Computed values

Q: What does one-shot HSE06 on r²SCAN+rVV10 orbitals and geometries give for a vacuum-separated HfO2 (-111) slab containing 6 cation layers and constructed from the monoclinic structure (space group P21/c) (with 2 H2O taken up on each face, doped with 2 N for O and 1 O vacancy per 44 Å² cell, dopants in the second cation layer) (remark: not checked against measurements)?
A: The solution energy (taking up NH3 and giving off H2O) is 3.023 eV per N.

Task: estimate the PBEsol on r²SCAN+rVV10 geometries result for a vacuum-separated ZrO2 (-111) slab containing 6 cation layers and constructed from the monoclinic structure (space group P21/c) (bare, doped with 1 N for O and 1 F for O per 44 Å² cell, dopants in the outermost cation layer) (remark: not checked against measurements).
Answer: solution energy (taking up HF and NH3 and giving off H2O) 0.852 eV per N and change on doping in the vacuum-level step (face near the dopants minus far face) -0.28 eV